crystal & system & method & remark & transition-state energy relative to the separated reactants [eV] & E_a from the adsorbed state [eV] & shift of the transition-state energy by the inhibitor, inhibited less uninhibited surface, each at its best site [eV] & reaction energy with the products still adsorbed, referenced to the separated reactants [eV] & overall energy change of reaction from isolated reactants to isolated products [eV] \\
\hline
amorphous Al2O3 with 7.2 OH per nm² & reaction O-H* + MoCl5 → O-MoCl4* + HCl at a full inhibitor layer of trichloro(propyl)silane (bound by Si(nPr)Cl3 + H* → SiC3H7Cl2* + HCl; 2.7 per nm²), less one molecule per cell,, 1.11 nm² cell & r2SCAN+rVV10 & not checked against measurements; one patch of a glass that a learned potential made; the slab has a lower form & -0.29 & 1.09 & 1.03 & -1.00 & -0.94 \\